When Na2InSbIBr5 (space group P1) is calculated with r2SCAN meta-GGA, the crystal density is 3.872 g/cc, the avg. NN distance rNN is 2.905 Å, the unit-cell parameter a is 7.493 Å, the unit-cell parameter b is 7.544 Å, the c lattice constant is 8.133 Å and the mean nearest-neighbour (NN) distance of iodine for a coordination number of 4 is 3.199 Å. When GaIn6SbAs6 (space group R3m, #160) is calculated with r2SCAN meta-GGA, the crystal density is 5.524 g/cc, the avg. NN distance rNN is 2.619 Å, the unit-cell parameter a is 4.323 Å, the c lattice constant is 74.10 Å and the average distance from the Sb site to its 4 nearest neighbors is 2.697 Å. We ran r2SCAN meta-GGA on TaNb2Sn3Se6 (space group P-62m) and found that its crystal density is 6.979 g/cc, its avg. NN distance rNN is 2.677 Å, its unit-cell parameter a is 5.974 Å, its c lattice constant is 9.213 Å, its mean nearest-neighbour (NN) distance of tantalum for a coordination number of 6 is 2.585 Å and its mean nearest-neighbour (NN) distance of niobium for a coordination number of 6 is 2.597 Å. When InScGd2O (space group P4/mmm, #123) is calculated with GGA-PBEsol (remark: not the ground state; doubtful), the crystal density is 8.026 g/cc, the unit-cell parameter a is 4.806 Å, the c lattice constant is 4.392 Å and the average distance from the Gd site to its 2 nearest neighbors is 2.403 Å. We ran r2SCAN meta-GGA on RhMoV2 (space group Fm-3m, #225) and found that its crystal density is 9.027 g/cc, its avg. NN distance rNN is 2.619 Å, its unit-cell parameter a is 6.049 Å and its average distance from the Rh site to its 8 nearest neighbors is 2.619 Å. When ordered In0.125Al0.875As0.625P0.375 (space group R3m, #160) is calculated with r2SCAN meta-GGA, the crystal density is 3.540 g/cc, the avg. NN distance rNN is 2.428 Å, the unit-cell parameter a is 3.995 Å, the c lattice constant is 78.51 Å and the average distance from the P site to its 4 nearest neighbors is 2.424 Å. When InScGaN3 (space group Imm2, #44) is calculated with HSE06 hybrid DFT, the crystal density is 6.739 g/cc, the avg. NN distance rNN is 2.165 Å, the unit-cell parameter a is 3.145 Å, the unit-cell parameter b is 4.540 Å, the c lattice constant is 9.372 Å and the average distance from the Ga site to its 6 nearest neighbors is 2.186 Å. In the lab, BaCN2 (orthorhombic, Pn21a or Pnma) shows a density of 3.11 g/cm³ (single crystal, X-ray density, X-ray diffraction). We ran r2SCAN meta-GGA on BaCN2 (space group R-3m, #166) and found that its crystal density is 3.602 g/cc, its avg. NN distance rNN is 1.629 Å, its unit-cell parameter a is 4.300 Å, its c lattice constant is 15.32 Å and its average distance from the Ba site to its 6 nearest neighbors is 2.811 Å. We ran r2SCAN meta-GGA on ordered Mg0.25Zn0.75Se0.25S0.25Te0.5 (space group Pm, #6) and found that its crystal density is 4.743 g/cc, its avg. NN distance rNN is 2.482 Å, its unit-cell parameter a is 7.207 Å, its unit-cell parameter b is 4.159 Å, its c lattice constant is 7.237 Å and its angle β between the conventional lattice vectors a and c is 108.8 degrees. When ordered Mg0.25Cd0.5Hg0.25S (space group I-42m, #121) is calculated with r2SCAN meta-GGA, the crystal density is 4.836 g/cc, the avg. NN distance rNN is 2.488 Å, the unit-cell parameter a is 5.826 Å, the c lattice constant is 11.69 Å and the average distance from the S site to its 4 nearest neighbors is 2.527 Å. When ordered Mg1.5Zn0.5GeO4 (space group P-3m1, #164) is calculated with r2SCAN meta-GGA, the crystal density is 4.447 g/cc, the avg. NN distance rNN is 1.848 Å, the unit-cell parameter a is 5.989 Å, the c lattice constant is 4.948 Å and the average distance from the Ge site to its 4 nearest neighbors is 1.768 Å. We ran HSE06 hybrid DFT on CsO4Br (space group F-43m, #216) and found that its crystal density is 3.227 g/cc, its avg. NN distance rNN is 1.926 Å, its unit-cell parameter a is 8.290 Å and its average distance from the Br site to its 4 nearest neighbors is 1.617 Å. When RuNi3Zn2Ca4 (space group Cm, #8) is calculated with r2SCAN meta-GGA, the crystal density is 4.907 g/cc, the avg. NN distance rNN is 2.658 Å, the unit-cell parameter a is 6.669 Å, the unit-cell parameter b is 8.849 Å, the c lattice constant is 6.676 Å and the angle β between the conventional lattice vectors a and c is 102.5 degrees. We ran r2SCAN meta-GGA on ZnRuHf2 (space group Fm-3m, #225) and found that its crystal density is 12.47 g/cc, its avg. NN distance rNN is 2.829 Å, its unit-cell parameter a is 6.533 Å and its average distance from the Zn site to its 8 nearest neighbors is 2.829 Å. We ran r2SCAN meta-GGA on Sc3Pt2Zn (space group P4/mmm) and found that its crystal density is 9.138 g/cc, its avg. NN distance rNN is 2.843 Å, its unit-cell parameter a is 3.331 Å, its c lattice constant is 9.668 Å and its average distance from the Pt site to its 14 nearest neighbors is 3.035 Å. We ran r2SCAN+D3(BJ) on ordered NbTe0.5Se1.5 (space group P3m1, #156) and found that its crystal density is 6.609 g/cc, its avg. NN distance rNN is 2.630 Å, its unit-cell parameter a is 3.515 Å, its c lattice constant is 12.92 Å and its average distance from the Te site to its 3 nearest neighbors is 2.795 Å.